First-principles data

Calculations on the reaction Ga-O + H2O → Ga-OH + H-O of one molecule with one Ga-O bond in InGaZnO4 with an amorphous structure (molecule-free reference, representative r(Ga–O) = 1.84 Å, attacked Ga bonded to 4 O, leaving O to 2 Ga and 1 Zn at 115° and 122° to the bond) with r2SCAN+rVV10 (remark: a learned potential made the glass) yield a Bader atomic charge Q of the attacked gallium centre of 1.90 e and a Bader charge on the leaving O atom of -1.29 e.